DFT results

| Formula | Case | Method | Remark | Result |
|---|---|---|---|---|
| O interstitial near the a-Al$_2$O$_3$/β-Ga$_2$O$_3$($\bar{2}$01) interface | 4.2 Å into the β-Ga2O3 from interface 1, bonded to 2 O at charge +2, bonded to 3 Ga at charge -2 | TASK | one site in one model; a metastable level in HSE06; not converged with the cell's size; the same calculation in HSE06 missed its lab check | thermodynamic transition level ε(-1/-2) relative to the β-Ga$_2$O$_3$ VBM 2.05 eV |
| an O vacancy near the interface of amorphous SiO2 on β-Ga2O3(010) | 5.8 Å into the amorphous SiO2 from interface 1, at a site bonded to 2 Si | HSE | one site in one model; a metastable level; includes a wider rearrangement of the stack; not converged with the cell's size; this method missed its lab check | thermodynamic transition level ε(+2/+1) relative to the β-Ga$_2$O$_3$ VBM 3.11 eV; transition level below conduction band of β-Ga2O3 (+2/+1) 1.09 eV; +2/+1 CTL referenced to the VBM of amorphous SiO$_2$ 3.39 eV; CTL (+2/+1) depth below the a-SiO$_2$ CBM 4.08 eV |